4H-SiC (P63mc), Zn on Si's site, 4H polytype, hexagonal (h) Si site, charge -1, 1 unpaired electron
functional: HSE06
remark: its small supercell probably lowers the symmetry; rough, as its electronic state depends on the k-points
distance between Zn and its 4th closest C neighbour: 2.06 angstrom
Zn–C stretching force constant for the 4th nearest C atom: 4.3 eV/Å²